Calculated properties

r2SCAN run on Ca2Zn2As3 [C2/m] finished: volume = 22 Å³/atom